[r2SCAN meta-GGA] Rb3BO3 (space group P21/c): Bader volume averaged over Rb sites = 25.5 Å^3, Bader volume averaged over B sites = 1.8 Å^3, Bader volume averaged over O sites = 18.6 Å^3
[r2SCAN meta-GGA] LaNbAsO (space group P4/nmm): Bader volume averaged over La sites = 19.6 Å^3, Bader volume averaged over Nb sites = 17.8 Å^3, Bader volume averaged over As sites = 27.9 Å^3, Bader volume averaged over O sites = 13.2 Å^3
[r2SCAN meta-GGA] Ca5Au5Zn2 (space group C2/m): Bader volume averaged over Ca sites = 14.5 Å^3, Bader volume averaged over Au sites = 34.5 Å^3, Bader volume averaged over Zn sites = 19.3 Å^3
[r2SCAN meta-GGA] Ba2Pd6GeBi (space group C2/m): Bader volume averaged over Ba sites = 27.3 Å^3, Bader volume averaged over Pd sites = 22.4 Å^3, Bader volume averaged over Ge sites = 17.1 Å^3, Bader volume averaged over Bi sites = 29.4 Å^3
[r2SCAN meta-GGA] Ta2O2(SO4)3 (space group Pna2_1): Bader volume averaged over Ta sites = 9.9 Å^3, Bader volume averaged over S sites = 3.4 Å^3, Bader volume averaged over O sites = 15.9 Å^3
[r²SCAN+U] Mn3SiS2F6 (space group C2): Bader volume averaged over Mn sites = 12.5 Å^3, Bader volume averaged over Si sites = 2.3 Å^3, Bader volume averaged over S sites = 27.7 Å^3, Bader volume averaged over F sites = 12.5 Å^3
[r2SCAN meta-GGA] Sc3Pt (space group Pnma): Bader volume averaged over Sc sites = 14.7 Å^3, Bader volume averaged over Pt sites = 39.2 Å^3
[r2SCAN meta-GGA] La2OSe2 (space group P21/c): Bader volume averaged over La sites = 20.9 Å^3, Bader volume averaged over O sites = 14.4 Å^3, Bader volume averaged over Se sites = 33.9 Å^3
[r2SCAN meta-GGA] NaLa2PtO6 (space group P21/c): Bader volume averaged over Na sites = 7.0 Å^3, Bader volume averaged over La sites = 18.2 Å^3, Bader volume averaged over Pt sites = 11.5 Å^3, Bader volume averaged over O sites = 13.2 Å^3
[r2SCAN meta-GGA] Nb12IrIn3 (space group Pmmm): Bader volume averaged over Nb sites = 17.2 Å^3, Bader volume averaged over Ir sites = 23.7 Å^3, Bader volume averaged over In sites = 20.7 Å^3
[r2SCAN meta-GGA] SrCuAgSn2 (space group I-4m2): Bader volume averaged over Sr sites = 20.5 Å^3, Bader volume averaged over Cu sites = 18.9 Å^3, Bader volume averaged over Ag sites = 23.4 Å^3, Bader volume averaged over Sn sites = 29.0 Å^3
[r²SCAN+rVV10] SrAgTe2 (space group I4/mmm): Bader volume averaged over Ag sites = 22.0 Å^3, Bader volume averaged over Sr sites = 19.8 Å^3, Bader volume averaged over Te sites = 36.8 Å^3
[r2SCAN meta-GGA] Ta5Nb6Pt (space group Immm): Bader volume averaged over Ta sites = 18.2 Å^3, Bader volume averaged over Nb sites = 16.4 Å^3, Bader volume averaged over Pt sites = 23.1 Å^3
[r²SCAN+rVV10] Na2AcScTe4 (space group P2/m): Bader volume averaged over Na sites = 10.4 Å^3, Bader volume averaged over Sc sites = 12.7 Å^3, Bader volume averaged over Ac sites = 26.5 Å^3, Bader volume averaged over Te sites = 50.2 Å^3
[r2SCAN meta-GGA] Mg3AsN (space group P4/mbm): Bader volume averaged over Mg sites = 5.6 Å^3, Bader volume averaged over As sites = 38.2 Å^3, Bader volume averaged over N sites = 19.5 Å^3
[r²SCAN+rVV10] C12H9Cl2CuN3S (space group Cc): Bader volume averaged over Cu sites = 12.1 Å^3, Bader volume averaged over C sites = 10.0 Å^3, Bader volume averaged over N sites = 12.6 Å^3, Bader volume averaged over H sites = 5.8 Å^3, Bader volume averaged over S sites = 19.9 Å^3, Bader volume averaged over Cl sites = 31.1 Å^3